Calculated properties

With ωB97M-V//PBE0-D3(BJ), we obtain for gaseous Ru(iPr-fmd)2 (iPr-fmd: N,N'-diisopropylformamidinato) an E(BS singlet) − E(triplet) of 31.6 kJ/mol.
Calculations on gaseous WOI2 with r2SCAN-D4//PBE0-D3(BJ) yield an energy of the broken-symmetry singlet relative to the triplet of 9.3 kJ/mol.